wurtzite AlN, C_N-Zn_Al pair by r²SCAN -> metastable transition level above valence band (+2/+1) 0.23 eV, metastable transition level above valence band (+1/0) 0.22 eV
PdSeO₄(1 1 1̄) surface (C2/c), terminated by SeO₂ over O, from the bulk band edges by HSE06 -> ionization energy 8.19 eV
MgRh₆As₄(101̄0) surface (P6̄m2), terminated by Mg over 2 Rh and, on the other side, terminated by Rh over 2 As by r²SCAN -> mean surface energy 1.39 J/m², mean tensile surface stress averaged over directions 2.4 N/m
LaSeF (P63/mmc), interstitial Se by r2SCAN with HSE06 band edges (remark: further charges may be stable) -> transition level above valence band (+2/0) 0.58 eV, transition level below conduction band (+2/0) 2.04 eV
La₃Ir₀.₆₂₅Nb₀.₃₇₅O₇ (Cmcm), chemically disordered alloy by r²SCAN -> mean sizes of spin moments in atomic spheres (Ir) 0.79 μB, mean sizes of spin moments in atomic spheres (O) 0.05 μB
GeSi₁₅(1 3 1) surface (P1̄), terminated by GeSi₁₅ over GeSi₁₅, from the bulk band edges by r²SCAN -> ionization energy 5.06 eV
CrVMoO₇ (P1̄) by r2SCAN+U -> magnetic moment 0.00 μB per atom
CuAu-ordered Ga₂AsP, neutral V_P defect, P-rich chemical potentials by r²SCAN -> unrelaxed formation energy 4.35 eV
FrSc(SeO₄)₂ (P3̄), Hᵢ defect, chemical potentials set by the host's decomposition products by r2SCAN with HSE06 band edges -> formation energy with Fermi level in mid gap 1.24 eV
TiP (P63/mmc), (10-10) surface, ending in P (out of Ti2P) over 2 Ti (out of Ti2P) and 2 P by r²SCAN -> surface energy 1.38 J/m²
Zn₃TeSe₂(1 0 1) surface (Cc), terminated by Zn over ZnTeSe₂, from the bulk band edges by HSE06 -> electron affinity 3.67 eV
cotunnite-type PbBr2 (Pnma), (101) surface, ending in Br over Pb by r2SCAN+rVV10 -> outer atoms move out from slab middle (Br) 0.04 Å
TiSnO₄ (I4₁md), Nb_Ti defect by r2SCAN with HSE06 band edges (remark: further charges may be stable) -> unpaired electrons (charge +1) 0.00, unpaired electrons (charge 0) 1
Ni₃VTe₂Se₂(1 1 0) surface (Cmm2), terminated by Ni over Te and, on the other side, terminated by Te over Se by r²SCAN -> mean surface energy 0.23 J/m², mean tensile surface stress averaged over directions 0.2 N/m
orthorhombic inverse perovskite Sr₃SiO, Hᵢ defect by r2SCAN+rVV10 with HSE06 band edges (remark: further charges may be stable) -> transition level above valence band (+1/-1) 0.56 eV, transition level below conduction band (+1/-1) 0.15 eV
alpha-quartz SiO2 (P3221), P on Si's site next to interstitial H by r²SCAN -> binding energy (positive if they attract) (P_Si(+1) + H_i(-1) → P_Si–H_i(0)) 2.12 eV